DFT results

Q: What does PBEsol give for Mn2Ni3Au3 (Pmmm)?
A: The density of states within about 0.2 eV of the Fermi level is 0.301 states/eV per atom, the shear modulus (Hill average) is 71.10 GPa, the Young's modulus (Hill average) is 189.0 GPa, the largest spin moment on one atom is 3.719 μB, the Poisson's ratio (Hill average) is 0.329 and the longitudinal speed of sound in a polycrystal is 4.554 km/s.

Q: What does r2SCAN give for LaPtAuAl2 (P4/nmm, tetragonal) (keeping the LaPtAuGa2 lattice)?
A: The density of states within about 0.2 eV of the Fermi level is 0.566 states/eV per atom.

Task: estimate the r2SCAN result for ZnSn4Se5 (R-3m, rhombohedral).
Answer: density of states within about 0.2 eV of the Fermi level 0.043 states/eV per atom

Task: estimate the HSE06 result for VPdGa (P6_3/mmc, hexagonal) (remark: not the ground state; doubtful).
Answer: density of states within about 0.2 eV of the Fermi level 0.576 states/eV per atom, elastic constant C11 279.4 GPa, elastic constant C12 152.2 GPa, elastic constant C13 131.9 GPa, elastic constant C33 249.0 GPa and elastic constant C44 -8.40 GPa

Task: estimate the PBEsol result for TaZn (P4/nmm).
Answer: density of states within about 0.2 eV of the Fermi level 0.862 states/eV per atom and mean Fermi velocity 4.167 10⁵ m/s

Task: estimate the PBEsol result for hcp Al (P6_3/mmc, hexagonal) (uniaxial ε_[0001] = +1.6%, ε_⊥ = 0).
Answer: density of states within about 0.2 eV of the Fermi level 0.429 states/eV per atom and mean Fermi velocity 14.69 10⁵ m/s

Task: estimate the r2SCAN result for WTi8 (I4/mmm, tetragonal) (keeping the WMo8 lattice).
Answer: density of states within about 0.2 eV of the Fermi level 1.761 states/eV per atom

Q: What does LDA give for Pd4AuIn (C2/m, monoclinic)?
A: The density of states within about 0.2 eV of the Fermi level is 0.470 states/eV per atom.

Q: What does LDA give for VSiCSn (Pmm2, orthorhombic)?
A: The density of states within about 0.2 eV of the Fermi level is 0.864 states/eV per atom, the spin polarisation near the Fermi level is 51.87 % and the largest spin moment on one atom is 2.158 μB.

Q: What does HSE06 give for FeCo4Pt (P6/mmm, hexagonal) (remark: doubtful: the cells may be in different spin or electronic states, so their differences needn't come from the stated change)?
A: The density of states within about 0.2 eV of the Fermi level is 0.387 states/eV per atom and the spin polarisation near the Fermi level is -45.66 %.

Task: estimate the optB88-vdW result for CaLaNi2Si4 (Amm2, orthorhombic).
Answer: density of states within about 0.2 eV of the Fermi level 0.431 states/eV per atom

Task: estimate the PBEsol result for Hf6CuTe2 (P-62m, hexagonal).
Answer: density of states within about 0.2 eV of the Fermi level 0.461 states/eV per atom

Task: estimate the LDA result for RuCo2Al3 (P4/mmm, tetragonal).
Answer: density of states within about 0.2 eV of the Fermi level 0.432 states/eV per atom

Q: What does r2SCAN+SOC give for Zr2WGe2 (P4/mbm, tetragonal)?
A: The density of states within about 0.2 eV of the Fermi level is 0.243 states/eV per atom.

Q: What does WC give for Mn2Co3Sn (P-3m1, trigonal)?
A: The density of states within about 0.2 eV of the Fermi level is 0.425 states/eV per atom, the spin polarisation near the Fermi level is 77.04 % and the largest spin moment on one atom is 2.990 μB.

Experimentally, Fe3Ga (Fm-3m) has an ordered moment of 2.18 μB (for Fe, 298 K, site D).
Q: What does optB88-vdW+SOC give for L12 Fe3Ga?
A: The density of states within about 0.2 eV of the Fermi level is 0.578 states/eV per atom, the largest spin moment on one atom is 2.321 μB and the largest orbital moment on one atom, in size is 0.064 μB.

Q: What does r2SCAN give for Ni3Sb2 (Ibam, orthorhombic)?
A: The density of states within about 0.2 eV of the Fermi level is 0.468 states/eV per atom.

Task: estimate the WC result for RuNiCu (Imm2, orthorhombic).
Answer: density of states within about 0.2 eV of the Fermi level 1.522 states/eV per atom and mean Fermi velocity 2.055 10⁵ m/s

Q: What does WC give for CaPdP (P6_3/mmc, hexagonal) (ε_biax = -1% in the (10-10) plane)?
A: The density of states within about 0.2 eV of the Fermi level is 0.624 states/eV per atom.

Task: estimate the vdW-DF-cx result for YSc2As3 (I4/mmm, tetragonal).
Answer: density of states within about 0.2 eV of the Fermi level 0.122 states/eV per atom

Q: What does PBEsol give for TaTi2C (Cmmm, orthorhombic) (keeping the HfTi2C lattice)?
A: The density of states within about 0.2 eV of the Fermi level is 0.734 states/eV per atom and the mean Fermi velocity is 2.601 10⁵ m/s.

Q: What does PBEsol give for Nb3Ag4 (I4/mmm, tetragonal)?
A: The density of states within about 0.2 eV of the Fermi level is 0.652 states/eV per atom.

Task: estimate the r2SCAN+D3(BJ) result for AsSb (P63mc).
Answer: density of states within about 0.2 eV of the Fermi level 0.346 states/eV per atom, mean Fermi velocity 4.422 10⁵ m/s and energy relative to the C2/m structure 208.1 meV/atom

Q: What does LDA give for orthorhombic FeB4 (+3% uniaxial strain parallel to [010])?
A: The density of states within about 0.2 eV of the Fermi level is 0.346 states/eV per atom.

Task: estimate the SCAN result for rock-salt HgTe (Fm-3m, cubic) (at 2 GPa).
Answer: density of states within about 0.2 eV of the Fermi level 0.550 states/eV per atom and mean Fermi velocity 8.933 10⁵ m/s

Task: estimate the r2SCAN result for Ag5Au2 (I4/mmm, tetragonal) ((100) in-plane biaxial strain of +2%, no out-of-plane cell relaxation) (remark: doubtful: the k-mesh, or the interpolation on it, may be too coarse).
Answer: density of states within about 0.2 eV of the Fermi level 0.233 states/eV per atom

Task: estimate the HSE06 result for TiW2Al5 (P4/mmm) (-0.5% uniaxial strain along [110]).
Answer: density of states within about 0.2 eV of the Fermi level 0.312 states/eV per atom

Task: estimate the HSE06 result for W2Pt4Ni3 (C2/m, monoclinic) (+1.2% uniaxial strain parallel to [100]).
Answer: density of states within about 0.2 eV of the Fermi level 0.349 states/eV per atom

Task: estimate the r2SCAN result for Ag4Hg5Al (P4/mmm, tetragonal) (keeping the Ag4Zn5Al lattice) (remark: doubtful).
Answer: density of states within about 0.2 eV of the Fermi level 0.235 states/eV per atom

Task: estimate the r2SCAN+rVV10 result for HfZrPtCo (F-43m, cubic).
Answer: density of states within about 0.2 eV of the Fermi level 0.882 states/eV per atom, mean Fermi velocity 3.382 10⁵ m/s, spin polarisation near the Fermi level -14.18 % and largest spin moment on one atom 1.648 μB

Task: estimate the HSE06 result for Ca2MgPt4Al3 (P-4m2, tetragonal).
Answer: density of states within about 0.2 eV of the Fermi level 0.315 states/eV per atom

Q: What does PBEsol give for Ni2B (I4/mcm, tetragonal) (+0.5% uniaxial strain parallel to [001])?
A: The density of states within about 0.2 eV of the Fermi level is 0.606 states/eV per atom, the energy relative to the unstrained cell is 0.186 meV/atom and the uniaxial stress, positive in tension is 1.457 GPa.